First-principles data

Compound  Symmetry  Functional  Computed band gap Eg [eV]
monoclinic NaMg2GaTe4  #7  hybrid DFT (HSE06)  2.37